Computed values

HSE06 on r²SCAN geometries run on low-density a-InGaZnO4 (ρ = 5.24 g/cm³), O atom (neighbours Ga at 1.83 Å (which has 4 O), Zn at 1.97 Å (3 O), In at 2.13 Å (5 O); 3.14 Å from the defect) at an O vacancy (charge +1; the missing O was bonded to 1 In, 1 Ga and 1 Zn; nearest metals Ga at 1.5 Å, Zn at 2.0 Å, In at 2.4 Å, Zn at 3.0 Å and In at 3.6 Å) (remark: a learned potential made the glass; this form is never the stable one in HSE06) finished: s-orbital spin population in the atom's PAW sphere = 0.007 electrons, p component of the local spin magnetization in the PAW sphere = 0.061 electrons
r²SCAN+rVV10//rev-vdW-DF2 run on reaction Ni(iPr-amd)* + H* → Ni* + HiPr-amd* on Ni/Si-terminated NiSi(111), HiPr-amd: N,N'-diisopropylacetamidine, iPr-amd: N,N'-diisopropylacetamidinate (remark: this method puts whole depositions too far uphill) finished: Δ_rE for separately adsorbed species = 0.30 eV
ωB97X-D3(BJ) run on gaseous Si(NMe2)4⁺, doublet, cation of: tetrakis(dimethylamino)silane finished: zero point energy (ZPE) = 9.095 eV
transition-state theory on rev-vdW-DF2//r²SCAN+rVV10 run on (10-10) surface of fluorinated wurtzite-type ZnO, 11.9 F atoms/nm², ligand transfer F* + SiCl(CH3)3 → Cl* + SiF(CH3)3, which hands Cl to a top Zn atom (originally bonded to 4 F and 1 O), 1.34 nm² supercell (remark: r2SCAN+rVV10 missed its lab check on barriers; the surface is metastable, as it has a lower form) finished: base-10 logarithm of the forward rate constant in s⁻¹ at 150 °C, with the adsorbed state as the initial state = 4.7, base-10 logarithm of the forward rate constant in s⁻¹ at 250 °C, with the adsorbed state as the initial state = 6.2, base-10 logarithm of the forward rate constant in s⁻¹ at 350 °C, with the adsorbed state as the initial state = 7.2
DLPNO-CCSD(T)/CBS//B3LYP-D4 plus ωB97M-V/SMD solvation with no outer waters run on aqueous [SnCl2(OH)3(H2O)]⁻/[SnCl2(OH)]⁻ redox couple (reduction consumes 2 H⁺ and 2 e⁻ and releases 3 H2O) (remark: the same calculation in ωB97M-V/SMD missed its lab check; the method's mean absolute error on like measurements is 0.29 V) finished: E°_red (vs. SHE) = 0.37 V
r²SCAN+rVV10 run on a free-standing (100) film of 6 cation layers cut from antipolar orthorhombic (Pbca) ZrO2, indexed on a 10.1 × 5.3 × 5.1 Å cell, with 1 × (3 O replaced by 2 N) on each face per 27 Å² cell (remark: not checked against measurements) finished: mean bond length of N bound to 4 cations (inside the film) = 2.09 Å, mean Bader charge of N bound to 4 cations (inside the film) = -1.56 e
rev-vdW-DF2 run on cyclo[CH2CH2CH2CHCH] adsorbed on Si-terminated PtSi(011) (axes b < a < c) (remark: this method missed its lab check on binding energies) finished: harmonic-oscillator adsorption free energy at 10 Pa, 200 °C = -0.44 eV, harmonic-oscillator adsorption free energy at 10 Pa, 300 °C = -0.15 eV, harmonic-oscillator adsorption free energy at 10 Pa, 400 °C = 0.13 eV
r²SCAN+rVV10 run on clean (100)-oriented TiN surface, GaCl3 adsorbed, surface cell area 1.16 nm² (remark: the adsorbed molecule has a nearly broken bond) finished: change in the surface-normal dipole moment per cell on adsorption, positive if its positive end is on the vacuum side = -0.95 e Å, work function change upon adsorption = 1.45 eV, adsorption-energy ZPE correction = -0.01 eV, harmonic entropy change of adsorption, ΔS_ads(250 °C, 1 bar) = -156 J/(mol K)
DFT (r2SCAN) run on V_O near the a-HfO2/a-InGa3Zn2O8 interface, 2.0 Å into the amorphous HfO2 from interface 2, total charge +2, reaction: H in the O vacancy + H on a nearby anion → the vacancy + H2 (remark: one path at one site in one model; the reactants have a lower arrangement; not checked against measurements) finished: E_a,fwd = 0.88 eV, reaction energy ΔE_r (E_FS − E_IS) = 0.78 eV
LAK on r²SCAN geometries run on amorphous 5:1:6 indium-gallium-zinc oxide, H atom (neighbours Zn at 1.75 Å (which has 3 O), Zn at 1.89 Å (3 O); nearest O at 2.49 and 2.60 Å; H at 1.96 Å) with the most spin in its sphere at an O vacancy holding two H (charge +1; as two H on metals; the missing O was bonded to 4 Zn; nearest metals Zn at 1.8 Å, Zn at 1.9 Å, Zn at 1.9 Å, Zn at 2.1 Å and Ga at 3.5 Å) (remark: a learned potential made the glass; the structure isn't a minimum in HSE06; this form is never the stable one in HSE06) finished: isotropic part of the ¹H hyperfine tensor = 681 MHz, ¹H A-tensor principal value (smallest by absolute value) = 678 MHz, principal ¹H hyperfine coupling constant of intermediate magnitude = 680 MHz, largest-magnitude eigenvalue of the ¹H hyperfine matrix = 685 MHz
DFT-PBEsol run on a (110) superlattice of rock-salt MgO and BeO, 4 and 2 cation planes in turn, stress-free (remark: not checked against measurements) finished: energy with respect to 0.667 rock-salt MgO + 0.333 wurtzite BeO = 193.9 meV per formula unit
B2GP-PLYP-D3(BJ)//ωB97X-D3(BJ) run on gas-phase bond fission of MoH(CO)5 yielding Mo(CO)5 + H (remark: not checked against measurements) finished: D_0 = 1.37 eV
rev-vdW-DF2 run on H migration at Nb(110) (toward the bulk), hydrogen at 1.6 atoms per nm², moving from its lowest energy minimum at depths up to 2.15 Å to its lowest at depths of 2.15 to 4.3 Å finished: zero-point-exclusive overall barrier height = 0.14 eV, zero-point energy (ZPE) contribution to the activation barrier = -0.05 eV, rate prefactor ν at 300 °C = 1.1e+13 s⁻¹
PBEsol + non-self-consistent spin-orbit coupling on rescaled r²SCAN geometries run on MoP (No. 187), unsupported (0001) film with a thickness of 0.48 nm, made, atomic layers: 3, termination: Mo on both faces finished: density of states at the Fermi level = 0.815 states/(eV atom)
DD-r²SCAN run on diamond cubic Si (Fd-3m), interstitial H next to interstitial O, in its lowest form at each charge finished: relaxation volume ΔV_rel of the -1 charge state, Fermi energy at the valence band edge = 11.9 Å3, relaxation volume in charge state -1 with the Fermi level at the conduction band minimum = 14.6 Å3, dE_f/dε_∥ ((001) biaxial strain, tension positive, charge state -1, E_F = E_VBM) = -93 meV/%, rate of change of the formation energy with uniaxial-stress tensile strain along [110], q = -1, Fermi energy at the valence band edge, lowest value over orientations = -76 meV/%, upper limit over orientations of the formation energy vs. tensile strain slope, uniaxial stress along [110], charge -1, Fermi energy at the valence band edge = -10 meV/%
RPBE//rev-vdW-DF2 run on decomposition of surface-bound CH3C(CH2)CH3 to surface-bound CH3C(CH)CH3 and hydrogen adatom on Ru(10-11) finished: barrier height from the adsorbed reactant to the transition state = 0.38 eV, transition-state energy referenced to the vapor-phase reactant = 0.03 eV